Simulation summary

Crystal, Space group, System, Functional, Calculated Eg [eV]
3R-MoS2, R3m, "sheet, 2 layers", r2SCAN+rVV10, 1.26
SnGe2Si9, #8, -, HSE06@PBE, 0.99
GeTe, -, sheet, DFT (r2SCAN), 1.02
ordered MoS0.5Se1.5, #31, "two-dimensional (2D) nanosheet, 1 layer", DFT (PBEsol), 1.60